Computed values

When ordered Mo$_{0.875}$W$_{0.125}$N in C2/m is calculated with r2SCAN, the mean Mo–neighbor distance (6 nearest neighbors) is 2.172 Å and the mean W–neighbor distance (6 nearest neighbors) is 2.203 Å.

When NbMo2Se6 in Cm is calculated with r2SCAN+D3(BJ), the mean Mo–neighbor distance (6 nearest neighbors) is 2.533 Å.

When Mo$_{3}$Ti$_{2}$S$_{5}$Se$_{5}$ in Cm is calculated with r2SCAN+rVV10, the mean Mo–neighbor distance (6 nearest neighbors) is 2.515 Å.